Calculations on the 197Au Mössbauer spectrum of LaMg2AuIn (I4mm, #107) with DFT-r2SCAN yield a quadrupole splitting (Au) of -0.62 mm/s, a field gradient Vzz (Au) of -5.84 ×10²¹ V/m² and a field gradient's asymmetry (Au) of 0.00. With r2SCAN with HSE06 band edges, we obtain for a vanadium interstitial in m-LaVO4 (growth conditions giving the lowest defect formation energy) a formation energy with Fermi level in mid gap of 0.33 eV. With DFT-HSE06, we obtain for a Be-on-B substitution complexed with a C-on-As substitution (Be_{B}–C_{As}) in c-BAs a binding energy (positive if they attract) (Fermi level at the valence band's top) of 0.46 eV and a binding energy (positive if they attract) (between neutral defects) of 0.46 eV. With DFT-r2SCAN, we obtain for FeCo3 (Fm-3m, #225) a colour CIELAB (C*) of 6. Calculations on Ca3Pt2Si4 (C2/m) with DFT-r2SCAN yield a field gradient Vzz (Pt) of -29.5 ×10²¹ V/m² and a field gradient's asymmetry (Pt) of 0.70. Calculations on the 197Au Mössbauer spectrum of Zr2AuAl2 (C2/m, #12) with DFT-r2SCAN yield a quadrupole splitting (Au) of 1.90 mm/s, a field gradient Vzz (Au) of 17.6 ×10²¹ V/m² and a field gradient's asymmetry (Au) of 0.29. With DFT-r2SCAN, we obtain for Ba5CaGa4 (C2/m) a mean Bader basin volume (Ba) of 42.9 Å³, a mean Bader basin volume (Ca) of 17.5 Å³ and a mean Bader basin volume (Ga) of 40.4 Å³. With DFT-r2SCAN, we obtain for RbPbCo2Cl8 (R-3, #148) a Curie temperature of 44 K, a mean field temperature of 58 K, a Curie Weiss temperature of 58 K, a magnon bandwidth of 14 meV, a spin wave stiffness of 52 meV Å² and an exchange stiffness of 0.45 pJ/m. Calculations on MnGaGe (I4/mmm, #139) with r2SCAN+SOC yield a magnetic anisotropy constant of -0.57 MJ/m³ and a magnetic anisotropy energy of -0.17 meV per magnetic atom. With r2SCAN+rVV10, we obtain for Sr6GeN2 (C2/m, #12) a volume of 31.1 Å³ per atom. Calculations on IrZnIn4 (I4/mcm, #140) with DFT-r2SCAN yield a field gradient Vzz (Ir) of -2.05 ×10²¹ V/m², a field gradient's asymmetry (Ir) of 0.00, a quadrupole coupling size (Ir) of 40.5 MHz and a highest NQR line (Ir) of 20.3 MHz. Calculations on a missing Cu atom (v_{Cu}) in Ca2CuZn2P3 (P63/mmc, #194) with DD-RSH-CAM yield a transition level above valence band (0/-1) of 0.03 eV and a transition level below conduction band (0/-1) of 0.91 eV. Calculations on NaIrH2Cl8 (C2/m, #12) with r2SCAN+rVV10 yield a field gradient Vzz (Ir) of 28.5 ×10²¹ V/m² and a field gradient's asymmetry (Ir) of 0.05. With DFT-r2SCAN, we obtain for Pt3CuB (R-3m, #166) a field gradient Vzz (B) of -0.36 ×10²¹ V/m², a quadrupole coupling size (B) of 0.351 MHz and a highest NQR line (B) of 0.175 MHz. With DFT-r2SCAN, we obtain for Mn2GeO4 (Pbam) a Curie Weiss temperature of -529 K. In experiments on Mn2GeO4 (orthorhombic, Pnma), the Curie-Weiss temperature is -162 K. Calculations on VMnRuIr (F-43m, #216) with r2SCAN+SOC yield a magnetic anisotropy constant of -0.32 MJ/m³ and a magnetic anisotropy energy of -0.11 meV per magnetic atom. With r2SCAN with HSE06 band edges, we obtain for a Cd interstitial (Cd_{i}) in Cd2B2O5 (P-1, #2) (growth conditions giving the lowest defect formation energy) (remark: further charges may be stable) a formation energy with Fermi level in mid gap of 1.07 eV. With r2SCAN+SOC, we obtain for Mn6RhPt (P4/mmm, #123) an orbital moments (spins along c, Rh) of 0.003 μB. With DFT-r2SCAN, we obtain for α-Pb3V2O8 a rms displacement along one axis at 0 K (Pb) of 0.040 Å, a rms displacement along one axis at 0 K (V) of 0.041 Å and a rms displacement along one axis at 0 K (O) of 0.067 Å. With r2SCAN+U, we obtain for SrCrAsO6 (P312, #149) a rms displacement along one axis at 0 K (Sr) of 0.043 Å, a rms displacement along one axis at 0 K (Cr) of 0.038 Å, a rms displacement along one axis at 0 K (As) of 0.036 Å and a rms displacement along one axis at 0 K (O) of 0.056 Å. With DFT-r2SCAN, we obtain for a neutral missing Ge atom (v_{Ge}) in CaGeO3 wollastonite (P-1, #2) (2i site at (0.45, 0.77, 0.09), Ge-rich conditions) a defect formation energy of 8.61 eV. With DFT-r2SCAN, we obtain for Cr2SbS2 (P21/m) a Neel temperature of 209 K. With r2SCAN+U, we obtain for γ-MnO(OH) (P21/c) a rms displacement along one axis at 298 K (Mn) of 0.067 Å, a rms displacement along one axis at 298 K (O) of 0.076 Å and a rms displacement along one axis at 298 K (H) of 0.128 Å. Calculations on O on the N site (O_{N}) in Zn2GaO2N (Cmc21, #36) (at the chemical potentials of the host's decomposition phases) with r2SCAN with HSE06 band edges (remark: further charges may be stable) yield a formation energy with Fermi level at valence band top (charge +1) of -2.38 eV and a formation energy with Fermi level at valence band top (charge 0) of 0.23 eV.